First-principles data

We ran DFT (r2SCAN) on La6Ir2Pt in P-31m and found that its average La Bader charge is 1.09 e, its average Ir Bader charge is -2.19 e and its average Pt Bader charge is -2.14 e. We ran r2SCAN+U+rVV10 on monoclinic Mn₃CuCl₈ in C2/m and found that its average Cu Bader charge is 1.04 e, its average Mn Bader charge is 1.45 e and its average Cl Bader charge is -0.67 e. When monoclinic Pd₈SiAs₂ in C2/m is calculated with DFT (r2SCAN), the average Pd Bader charge is -0.15 e, the average Si Bader charge is 0.88 e and the average As Bader charge is 0.15 e. We ran r2SCAN+U on triclinic MoFeMn₂O₆ in P1 and found that its average Mn Bader charge is 1.55 e, its average Fe Bader charge is 1.90 e, its average Mo Bader charge is 2.63 e and its average O Bader charge is -1.27 e.